First-principles data

| Compound | Symmetry | Case | Theory | Remark | Result | expt. |
|---|---|---|---|---|---|---|
| gas-phase reaction Al(N(CH3)2)2(CH3O) → Al(N(CH3)2)(CH3N)(CH3O) + CH3 | - | - | optB88-vdW//PBE0-D3(BJ) | not checked against measurements | reaction enthalpy at 298 K 347.3 kJ mol⁻¹ | - |
| wurtzite GaN in which Zn replaces 2.08% of the cations and O replaces 2.08% of the anions | - | zero stress, one Ga₄₇ZnN₄₇O special quasirandom structure (SQS) | HSE06 | this method missed its lab check | calculated bandgap energy (counting any defect levels) 3.15 eV | - |
| wurtzite AlN with 6.25% Zn on the cation sublattice compensated by V_N on 2.08% of N sites | - | zero stress, one Al₄₅Zn₃N₄₇ special quasirandom structure (SQS) | r²SCAN+rVV10 | this method missed its lab check | basal-plane high-frequency permittivity ε∞,11, 3 ∥ c 4.33; ε∞,∥ 4.59 | - |
| amorphous 3:2:1 indium-gallium-zinc oxide | - | O atom (neighbours Ga at 1.87 Å (which has 3 O), In at 2.06 Å (6 O), In at 2.11 Å (6 O); 3.18 Å from the defect) at an O vacancy holding one H (charge -1; as H on metal; the missing O was bonded to 3 In and 1 Ga; nearest metals Ga at 1.6 Å, In at 1.7 Å, In at 2.3 Å, In at 2.5 Å and Ga at 3.7 Å) | r²SCAN | not checked against measurements; a learned potential made the glass; it may ionize in a larger cell; metals trap two of the electrons, and in HSE06 such forms are almost never as stable as charge +1; without the cell's charged background, about 0.2 eV higher per unit of positive charge; with the core hole its sign may differ | initial-state O 1s core-level binding energy shift relative to the O average in the defect-free film -0.69 eV; initial-state O 1s core-level binding energy shift relative to the same atom in the defect-free structure -0.41 eV | - |
| 4H-SiC(0001) with bilayer-height steps and H termination away from the reaction site | - | reaction H(g) + CH3* → CH2* + H2(g) (abstraction by a radical) at a surface C atom at a step's edge, co-adsorbed H on an adjacent C, slab supercell with 2.62 nm² surface area per side | transition-state theory on ωB97M-V//r²SCAN+rVV10 with a CCSD(T) cluster correction | r2SCAN+rVV10 missed its lab check on barriers | common logarithm of the barrier-crossing frequency per free site, in s⁻¹, from the gas at 1 Torr and 1100 °C 3.9; common logarithm of the barrier-crossing frequency per free site, in s⁻¹, from the gas at 1 Torr and 1350 °C 4.1; common logarithm of the barrier-crossing frequency per free site, in s⁻¹, from the gas at 1 Torr and 1600 °C 4.3 | - |
| Co interstitial impurity inside a free-standing octahedral (1T) PtSe₂ monolayer | - | - | HSE06 | the spin is unsure; such sites, shapes and spins missed their lab check | total spin moment, charge state +1 2 Bohr magnetons; total spin moment, charge state -1 4 Bohr magnetons | - |
| ceria (CeO₂) | Fm-3m, #225 | Moᵢ | HSE06 | a lower state may be missing; a charge may not be stable; this method missed its lab check on levels | spectral width of the emission at T = 300 K (h⁺ capture, initial q = +3) 0.49 eV | - |
| L12 Pt₃In | - | - | PBEsol | - | lattice parameter along the a axis 3.993 Å | a = 3.99 Å (Cu3Au type) |